{"compound": "Fe5As", "space_group": "Cmmm", "method": "DFT-r2SCAN", "saturation magnetization [T]": 2.12, "Fermi-level spin polarization [%]": -45}